At the r²SCAN level, Pr<sub>3</sub>WO<sub>6</sub>Cl<sub>3</sub> (P6<sub>3</sub>/m) shows a field gradient Vzz (Cl) of -3.75 ×10²¹ V/m², a field gradient's asymmetry (Cl) of 0.57, a quadrupole coupling size (Cl) of 7.41 MHz and a highest NQR line (Cl) of 3.90 MHz.